Calculated properties

## tristrontium silicate(21-32) surface (P63mc)
DFT-r2SCAN results
remark: perhaps lowered by a distortion
surface energy: 1.2 J/m²

## Ni2Zr2Hf(20-3) surface (C2/m), without spin polarization
DFT-r2SCAN results
surface energy: 1.9 J/m²

## α-tantalum hemicarbide(0001) surface
DFT-r2SCAN results
surface energy: 3.1 J/m²

## tetragonal barium tetrafluorostannate(001) surface
DFT-r2SCAN results
surface energy: 0.1 J/m²

## ZrMg2PbO6(01-15) surface (R3)
DFT-r2SCAN results
surface energy: 1.2 J/m²

## In2ZnGeN4(102) surface (I-42m)
DFT-r2SCAN results
surface energy: 1.7 J/m²

## CoFeTa(301) surface (Imma)
DFT-r2SCAN results
surface energy: 3.0 J/m²

## TiTl2F6(10-12) surface (P-3m1)
DFT-PBEsol results
surface energy: 0.1 J/m²

## silver fluoride(10-11) surface (P63/mmc)
DFT-r2SCAN results
surface energy: 0.5 J/m²

## Tb2TeS2(011) surface (Immm)
DFT-r2SCAN results
surface energy: 0.4 J/m²

## Th2C(01-13) surface (P-3m1)
DFT-r2SCAN results
surface energy: 1.0 J/m²

## Ho16Ga31Sb (Cm), (101) surface
DFT-r2SCAN results
surface energy: 1.0 J/m²

## Ir12Ta3Ge2(010) surface (C222)
DFT-PBEsol results
surface energy: 0.9 J/m²

## chalcopyrite cadmium silicon arsenide(103) surface
r2SCAN+rVV10 results
surface energy: 0.9 J/m²

## CsCuZrSe3 (Cmcm), (011) surface
DFT-r2SCAN results
surface energy: 0.4 J/m²

## InCuNd2S5(203) surface (Pnma)
DFT-r2SCAN results
surface energy: 0.8 J/m²

## needle-like SrHfSe3 (Pnma), (100) surface
r2SCAN+rVV10 results
surface energy: 0.7 J/m²

## Al5Mo7N14 (Cmcm), (201) surface
DFT-PBEsol results
surface energy: 2.5 J/m²

## Na7Be8MnSiO32As7(011) surface (P1)
DFT-r2SCAN results
surface energy: 0.7 J/m²

## V4Ti5C6(13-2) surface (C2/m)
DFT-r2SCAN results
surface energy: 2.3 J/m²

## AgSr3AsTe2(10-12) surface (P63/mmc)
r2SCAN+rVV10 results
surface energy: 0.8 J/m²

## La2SnO (C2/c), (110) surface
DFT-r2SCAN results
surface energy: 0.7 J/m²

## ordered CdGe0.5Si0.5As2(103) surface (I-4)
r2SCAN+rVV10 results
remark: may be polar
surface energy: 0.8 J/m²

## MgBF5(010) surface (C2/c)
r2SCAN+rVV10 results
surface energy: 0.5 J/m²

## GaBe2LiSe4(103) surface (I-4)
DFT-r2SCAN results
surface energy: 0.6 J/m²

## TaTi5O3(11-22) surface (P31m)
DFT-r2SCAN results
surface energy: 1.9 J/m²

## RbNaAl2Si2 (Pmma), (001) surface
DFT-r2SCAN results
surface energy: 0.1 J/m²

## Cu3YO4(111) surface (Pm-3n)
DFT-r2SCAN results
surface energy: 1.1 J/m²

## YTh2N2 (P-3m1), (01-11) surface
DFT-r2SCAN results
surface energy: 1.1 J/m²

## YAl4N5 (P63mc), (11-21) surface
DFT-r2SCAN results
remark: may be polar
surface energy: 1.7 J/m²

## Cu5CsO3(0001) surface (P-3m1)
r2SCAN+U+rVV10 results
surface energy: 0.2 J/m²

## orthorhombic CsSnBr3 (Pnma), (110) surface
r2SCAN+rVV10 results
surface energy: 0.2 J/m²